Simulation summary

r2SCAN predicts that an O atom (bonded to 2 Ga and 1 Zn; to 3 Ga and 1 Zn without the defect; 2.50 Å from the defect) at an O vacancy (charge 0; the missing O was bonded to 1 In, 1 Ga and 2 Zn; nearest metals In at 1.6 Å, Zn at 1.8 Å, Ga at 2.3 Å, Zn at 2.8 Å and Ga at 3.4 Å) in amorphous InGaZnO4 quenched at 270 K/ps (remark: such values missed their lab check; a learned potential made the glass) has a NQCC C_Q for ¹⁷O of 3.42 MHz and a quadrupole asymmetry parameter η of 0.66.